Task: estimate the HSE06@PBE result for rhombohedral SnZnCdGeO6 (space group R3).
Answer: calculated lowest direct bandgap 3.332 eV

Task: estimate the DFT (r2SCAN) result for a two-dimensional structure of zirconium sulfide ZrS2.
Answer: calculated lowest direct bandgap 2.032 eV

Q: What does HSEsol give for rhombohedral TiSiC2 (space group R3m) (+2% biaxial strain in the (0001) plane, other dimensions held)?
A: The calculated lowest direct bandgap is 2.233 eV.

Task: estimate the PBE0@PBE result for orthorhombic indium gallium aluminum phosphide InGaAlP3 (space group Imm2) (+1% biaxial strain in the (001) plane).
Answer: calculated lowest direct bandgap 2.713 eV